## Cs2LiMnS4 in Fddd
r2SCAN+rVV10 results
electron DOS effective mass: 7.3 m_0
N_c at 300 K: 4.9e+20 per cm³
E(next same-spin CB) − E(lowest CB): 0.00 eV
m_h*: 8.9 m_0
valence band DOS mass: 6.9 m_0
VB effective density of states at 300 K: 4.6e+20 per cm³